Calculated properties

SrAgIn2 in R-3m / GGA-PBEsol / elastic Debye temperature: 189.4 K
TaCo2Al in Fm-3m, W substituting for Al, 1 in 8 / PBEsol+DMFT / largest lasting moment of a d shell in the paramagnet: 0.722 μB / largest instantaneous moment of a d shell: 1.521 μB
Pt2S3Se, neutral S vacancy (site 1 of 3) in a sheet, 36-atom cell / r²SCAN+D3(BJ) (remark: doubtful) / ionization energy: 5.81 eV
ZrCrB in P4/nmm, neutral Cr vacancy, 24-atom cell / r²SCAN / mean outward shift of the defect site's first shell of neighbours: 0.003 Å / largest shift of a host atom: 0.109 Å
InMg7 in #187, Sn_Mg defect (site 2 of 3), dopant: Sn, 2.38% / r²SCAN / lattice constant a: 6.390 Å / lattice constant c: 5.128 Å / mean distance from the doped site to its 12 nearest neighbours: 3.188 Å / change in volume per atom: 0.180 %
PtSe6Sn2 in #162 / r²SCAN+rVV10 / bulk modulus: 33 GPa
MgHg2Zn2Se5 in I-4m2, Cd substituting for Mg, 1 in 5 / HSE / calculated widest gap near the Fermi level: 1.262 eV / calculated gap between filled and empty levels: 1.262 eV
CoSe in #160, P_Se defect, 1 of 15 replaced / SOGGA / density of states within about 0.4 eV of the Fermi level: 0.871 states/eV per atom
In8P5Sb3 in #6, neutral O_i defect, 32 atoms/cell / HSE / calculated widest gap near the Fermi level: 0.246 eV / calculated gap between filled and empty levels: 0.246 eV
Au8Cu2Mn in #12 / PBEsol+DMFT / largest lasting moment of a d shell in the paramagnet: 3.848 μB / largest instantaneous moment of a d shell: 3.935 μB
CaGeMg in #62, (100) surface plane, film thickness 18.5 Å / HSE03+SOC / surface energy: 0.84 J/m²
Co2Fe4Ti7 in #12 / GGA-PBEsol / magnetic moment: 0.26 μB per atom